The band of the Ge-Cl stretch of Cl bonded to Ge (one mode per cell) at the reacting site before the step Cl* + H* → HCl(g) (at neighbouring atoms of two dimers in one row (Ge-Cl and Ge-H)) on otherwise pristine 2×1-reconstructed silicon (001) surface (2.4 nm² cell) was studied in PBEsol, where its mean length of the stretching bonds equals 2.203 Å. Within HSE06-D3(BJ)//r²SCAN+rVV10, the reaction O-H* + O-SiH(NMe2)2* → (O)2SiH(NMe2)* + HNMe2 (later ligand exchange; following O-H* + SiH(NMe2)3 → O-SiH(NMe2)2* + HNMe2; the grafted Si is bonded to one O of the surface) on amorphous InGaZnO4 with 6.9 OH per nm² (1.16 nm² cell) (remark: not checked against measurements; may be largely strain; one patch of a glass that a learned potential made) is found to have a reaction energy (to the separated products) of 1.24 eV, a reaction energy (to the adsorbed products, before desorption) of 0.58 eV and a desorption energy of the gaseous product of 0.65 eV. Within DD-PBE0 on HSE06 geometries, boron replacing silicon in α-quartz silicon dioxide (charge 0, spin 1/2, about C1 symmetry, nucleus: Si with 4 O at 1.61 to 1.62 Å, 3.54 Å from the atom with the most spin) (remark: the isotropic part lacks core polarization) is found to have an isotropic ²⁹Si hyperfine coupling a of 1.54 MHz and an axial ²⁹Si hyperfine coupling b (A∥ = a + 2b) of -0.39 MHz. Within HSE06, a complex of silicon replacing hafnium and a missing hafnium atom in HfO2 (hafnium dioxide) in Pca2_1 (in the lowest form on its migration path) (remark: a rival form or path lies close; not checked against measurements) is found to have a lowest principal value of the elastic dipole (positive if it expands the crystal) (charge -4, Fermi level at the valence band top) of 12.1 eV, a middle principal value of the elastic dipole (positive if it expands the crystal) (charge -4, Fermi level at the valence band top) of 18.0 eV and a highest principal value of the elastic dipole (positive if it expands the crystal) (charge -4, Fermi level at the valence band top) of 24.8 eV.